Compound & Symmetry & Functional & Bulk modulus [GPa] \\
\hline
CoNiSb & F-43m & r²SCAN & 124 \\
ordered Cs0.5Na0.5ScIr5Ge2 & P4/mmm & r²SCAN & 91 \\
ordered Na0.75Li0.25CdAlP2 & P1 & r²SCAN & 47 \\
Be4KP3 & R-3m & r²SCAN & 69 \\
Ag23Al7EuF48Mg & P1 & r²SCAN & 66 \\
La2PRbS2 & P-3m1 & r²SCAN+rVV10 & 50 \\
La2YGa & P4/mmm & r²SCAN & 43 \\
AlFeGaSe4 & P3m1 & r²SCAN & 27 \\
Nb2S & P4/nmm & r²SCAN & 75 \\
GeNa4Nb2O12Te & C2/m & r²SCAN & 127 \\
Al4C4Hf & P3m1 & r²SCAN & 181 \\
GeSbSiTeZr2 & P-4m2 & r²SCAN & 54 \\